Simulation summary

NiPt2Ta in I4/mmm was studied in RPA@r2SCAN, where its formation energy from the elements equals -0.7 eV per atom.